According to PBEsol on r²SCAN+rVV10 geometries, a free-standing (001) film of 6 cation layers cut from polar orthorhombic (Pca21) ZrO2 (polar axis c, with 1 × (F⁻ added on the positive face and H⁺ added on the negative face) per 27 Å² cell) (remark: not checked against measurements) has a surface formation energy (mean of both faces, relative to the crystal and free HF at 0 K) of 1.08 J/m2, an energy with respect to the bulk monoclinic (P21/c) phase and isolated HF at 0 K of 351.3 meV per cation and a parent-crystal ΔE vs. bulk monoclinic (P21/c) of 52.3 meV per cation. At the r²SCAN+rVV10 level, a substrate-free HfO2 film with a thickness of 12 cation layers, cut parallel to the (101) plane of the polar Pca21 crystal (polar axis [001], positive face: F⁻ added, negative face: O → F, 1 each per 36 Å²) (remark: not checked against measurements) shows a surface formation energy (mean of both faces, relative to the crystal and free HF and H2O at 0 K) of 1.38 J/m2, a formation energy relative to bulk monoclinic P21/c and gas-phase HF and H2O at 0 K of 305.2 meV per cation, a parent-crystal ΔE vs. bulk monoclinic (P21/c) of 44.8 meV per cation, an energy of reaction of HF with the clean slab to give surface charges and H2O, per charge pair (negative if downhill) of -5.193 eV, an E_vac(P+ face) − E_vac(P− face) of -0.41 eV and a change in ionization potential relative to the bare film (from the bulk VBM, averaged over both surfaces) of 0.54 eV. At the PBEsol on r²SCAN+rVV10 geometries level, an isolated slab with 2 metal-atom layers built from bulk P42/nmc Hf0.5Zr0.5O2 in the (001) orientation ((a, b, c) = (3.6, 3.6, 5.2) Å for indexing, Hf/Zr/Hf/Zr plane sequence, bare slab, symmetry-restricted) (remark: not checked against measurements; keeps its phase only while its symmetry is held) shows a surface formation energy (mean of both faces) of 1.28 J/m2, an energy with respect to the bulk monoclinic (P21/c) phase of 1130.2 meV per cation and a size of the vacuum-level shift from one face to the other of 0.00 eV.